According to HSE06, As2 Ca1 Cu2 La1 in P-3m1, No. 164 (lattice parameters set to CaLaPd2As2 values) (remark: without LO-TO splitting) has a top zone-centre optical mode of 197 cm⁻¹.
At the r²SCAN level, F6 Ga1 Hg1 Rb1 in P312, No. 149 (remark: doubtful) shows a hole effective mass (harmonic mean over directions) of 6.209 m_0.
According to PBEsol+D3(BJ), MgAl2S4 (magnesium thioaluminate) in P-42m, No. 111 has an E_form of -1.36 eV per atom.
According to AM05, BaCuO2 (barium cuprate) in Cmmm, No. 65 has a DOS within ~0.4 eV of EF of 0.350 states/eV per atom.
According to PBEsol, Hf1 In1 Mg1 Pd1 in F-43m, No. 216 has a bulk elastic modulus of 109 GPa.
According to HSE03+SOC, As2 Nb3 P2 Ta1 in Cm, No. 8 (under biaxial strain of -2.4% in the (001) plane) has a computed bandgap of 0.00 eV.
At the r²SCAN level, B3 K1 S5 in P1, No. 1 (-2.4% axial strain in the [010] direction) shows a frequency of the lowest Γ-point optical mode (negative values denote imaginary frequencies) of 73.13 cm⁻¹.
At the mTASK level, Br2 I2 In1 K1 Rb2 in P2/m, No. 10 (remark: doubtful) shows a hole effective mass (harmonic mean over directions) of 1.979 m_0.
At the PET-OMat-S (machine-learned potential) level, SrCa5Se6 in C2/m shows a frequency of the lowest Γ-point optical mode (negative values denote imaginary frequencies) of 95.77 cm⁻¹, an isotropic average of the lattice thermal conductivity tensor at 300 K of 6.171 W/mK and an average lattice thermal conductivity of the isotopically pure crystal at 300 K of 6.395 W/mK.
According to BEEF-vdW, HfPd2Sn in Fm-3m (on the lattice of LiPd2Sn) has a DOS within ~0.2 eV of EF of 0.378 states/eV per atom and an average vF of 5.240 10⁵ m/s.
At the MACE-MPA-0 (machine-learned potential) level, Au1 Ni1 Sn1 in I4/mmm, No. 139 shows a frequency of the lowest Γ-point optical mode (negative values denote imaginary frequencies) of 56.04 cm⁻¹.
According to evGW@r2SCAN, Sc2 Se2 Te1 in Immm, No. 71 (under biaxial strain of +1% in the (100) plane) has a computed lowest direct bandgap of 3.076 eV.